Calculated properties

the reaction Al(CH3)3* → Al(CH3)2* + CH3* on Al/Ir-terminated IrAl(110) / optB88-vdW//rev-vdW-DF2 (remark: this method puts whole depositions too far uphill; a bond is so stretched that an adsorbate may be little more than its pieces) / reaction energy (each species adsorbed separately): -0.17 eV
the reaction Mo(C6H6)* + O* → Mo(cyclo[CCHCHCHCHCH])* + OH* on Mo(110) / rev-vdW-DF2 (remark: this method puts whole depositions too far uphill) / reaction energy (each species adsorbed separately): 0.73 eV